HSE06 on r2SCAN geometries predicts that an O atom (bonded to 1 In and 2 Ga; 3.66 Å from the defect) at interstitial H (charge -1; as a hydroxyl; nearest metals Zn at 2.4 Å, In at 2.7 Å, Zn at 2.8 Å, In at 2.9 Å and In at 2.9 Å) in InGaZnO4 (amorphous, low density, 5.24 g/cm³) (remark: such values missed their lab check; a learned potential made the glass; it may ionize in a larger cell; metals trap two of the electrons, and in HSE06 such forms are almost never as stable as charge +1) has an oxygen-17 quadrupolar coupling C_Q of 6.16 MHz.

HSE06 on r2SCAN geometries predicts that an O atom (bonded to 1 In, 1 Ga and 2 Zn; 3.44 Å from the defect) at an O vacancy holding two H (charge +2; as one H on metal and a hydroxyl; the missing O was bonded to 3 In; nearest metals In at 2.0 Å, In at 2.3 Å, In at 2.6 Å, In at 2.9 Å and In at 3.3 Å) in amorphous oxide with a metal composition of In:Ga:Zn = 5:1:6 (remark: such values missed their lab check; a learned potential made the glass) has an oxygen-17 quadrupolar coupling C_Q of 2.54 MHz.